a-SiO$_2$ (4.1 OH/nm²), WCl5 adsorbed on a full inhibitor layer of acetic acid (bound by AcOH + OH* → C2H3O2* + H2O; 3.4 per nm²), 1.45 nm² periodic slab model / transition-state theory on optB88-vdW//r2SCAN+rVV10 (remark: not checked against measurements; one patch of a glass that a learned potential made; the slab has a lower form; with estimated vibrations) / Arrhenius activation energy of molecular desorption at 400 °C: 1.25 eV / log10 of the rate coefficient for molecular desorption in s⁻¹ at 250 °C: 5.2 / log10 of the rate coefficient for molecular desorption in s⁻¹ at 400 °C: 7.9 / log10 of the rate coefficient for molecular desorption in s⁻¹ at 550 °C: 9.6
a-Al$_2$O$_3$ (7.2 OH/nm²), WCl5 adsorbed on a full inhibitor layer of acetylacetone (enol) (bound by Hacac + OH* → C5H7O2* + H2O; 3.6 per nm²), less one molecule per cell,, 1.11 nm² periodic slab model / transition-state theory on HSE06-D3(BJ)//r2SCAN+rVV10 (remark: not checked against measurements; one patch of a glass that a learned potential made; the slab has a lower form; with estimated vibrations) / Arrhenius activation energy of molecular desorption at 400 °C: 1.15 eV / log10 of the rate coefficient for molecular desorption in s⁻¹ at 250 °C: 7.0 / log10 of the rate coefficient for molecular desorption in s⁻¹ at 400 °C: 9.5 / log10 of the rate coefficient for molecular desorption in s⁻¹ at 550 °C: 11.0
clean molybdenum (110) surface, bis(tert-butylimido)bis(dimethylamido)molybdenum adsorbed, 1.54 nm² periodic slab model / transition-state theory on rev-vdW-DF2//r2SCAN+rVV10 (remark: this method missed its lab check on desorption) / Arrhenius activation energy of molecular desorption at 250 °C: 4.70 eV / log10 of the rate coefficient for molecular desorption in s⁻¹ at 150 °C: -32.1 / log10 of the rate coefficient for molecular desorption in s⁻¹ at 250 °C: -21.3 / log10 of the rate coefficient for molecular desorption in s⁻¹ at 350 °C: -14.1 / log10 of the rate coefficient for molecular desorption in s⁻¹ at 450 °C: -8.9
clean ruthenium (0001) surface, isopropoxodimethylaluminium adsorbed on a full inhibitor layer of acetylacetone (enol) (bound by Hacac → C5H7O2* + ½ H2; 2.5 per nm²), less one molecule per cell,, 1.57 nm² periodic slab model / transition-state theory on optB88-vdW//r2SCAN+rVV10 (remark: not checked against measurements; with estimated vibrations) / Arrhenius activation energy of molecular desorption at 250 °C: 1.64 eV / log10 of the rate coefficient for molecular desorption in s⁻¹ at 150 °C: 0.1 / log10 of the rate coefficient for molecular desorption in s⁻¹ at 250 °C: 3.9 / log10 of the rate coefficient for molecular desorption in s⁻¹ at 350 °C: 6.4